1. Ti6CuTe2 in P-62m: r2SCAN electronic density of states near the Fermi level (within about 0.2 eV) 0.589 states/eV per atom
2. tetragonal MoTaN in P4/nmm, Ca atom occupying a Ta lattice site (Ca_Ta), 1 in 8: WC (remark: doubtful: it includes the strain energy of another functional's geometry) ΔE_sub 0.27 eV